When L12 CoPt$_{3}$ (under +2.4% shear between [110] and [001]) is calculated with DFT-r2SCAN, the ⟨d$_{NN}$⟩ is 2.714 Å, the shortest center-to-vertex distance in the Pt coordination polyhedron is 2.714 Å and the longest center-to-vertex distance in the Pt coordination polyhedron is 2.760 Å.
When K$_{2}$SeI$_{4}$ (I4/mmm) (under +1.12% shear between [001] and [110]) is calculated with DFT-r2SCAN, the ⟨d$_{NN}$⟩ is 3.064 Å, the shortest center-to-vertex distance in the Se coordination polyhedron is 2.823 Å and the longest center-to-vertex distance in the Se coordination polyhedron is 2.823 Å.
When HfIr$_{2}$Ga (I4/mmm) ((001) plane strained biaxially by -2.4%, remaining dimensions unchanged) is calculated with DFT-r2SCAN, the ⟨d$_{NN}$⟩ is 2.708 Å, the shortest center-to-vertex distance in the Hf coordination polyhedron is 2.708 Å and the longest center-to-vertex distance in the Hf coordination polyhedron is 2.890 Å.
When Zr$_{4}$CN$_{3}$ (R$\bar{3}$m) (under +4.5% shear between [0001] and [1$\bar{1}$00]) is calculated with DFT-r2SCAN, the ⟨d$_{NN}$⟩ is 2.277 Å, the shortest center-to-vertex distance in the C coordination polyhedron is 2.288 Å and the longest center-to-vertex distance in the C coordination polyhedron is 2.334 Å.
We ran DFT-r2SCAN on La2NiZnSi2 (Pmm2) (on the lattice of Y2NiZnSi2) and found that its ⟨d$_{NN}$⟩ is 2.538 Å and its mean bond length between the La site and its 12 nearest neighbours is 3.086 Å.
When Zr$_{4}$W$_{4}$Al$_{3}$Ga (Amm2) (in the unit cell of Zr$_{4}$Nb$_{4}$Al$_{3}$Ga) is calculated with DFT-PBEsol, the ⟨d$_{NN}$⟩ is 2.764 Å and the mean bond length between the W site and its 8 nearest neighbours is 2.745 Å.
When RbIF$_{2}$ (P6$_{3}$/mmc) (in the unit cell of CsIF$_{2}$) is calculated with DFT-HSE06, the ⟨d$_{NN}$⟩ is 2.344 Å and the mean bond length between the Rb site and its 6 nearest neighbours is 3.074 Å.
When CdGaAsSe (R3m) (in the unit cell of CdGaAsS) is calculated with DFT-r2SCAN, the ⟨d$_{NN}$⟩ is 2.446 Å and the mean bond length between the Se site and its 4 nearest neighbours is 2.539 Å.